r²SCAN run on B1 indium nitride finished: density = 8.470 g/cm³, mean distance to the nearest neighbour = 2.329 Å, lattice constant a = 4.657 Å, mean distance from the In site to its 6 nearest neighbours = 2.329 Å; vs expt.: InN (wurtzite, P63mc): density 6810 kg/m³, or 6.81 g/cm³ (300 K)
PBE+D3(BJ) run on ordered AlTe0.25Se0.25S0.5 (P3m1, no. 156) finished: density = 3.241 g/cm³, mean distance to the nearest neighbour = 2.438 Å, lattice constant a = 3.723 Å, lattice constant c = 16.16 Å, mean distance from the Al site to its 4 nearest neighbours = 2.472 Å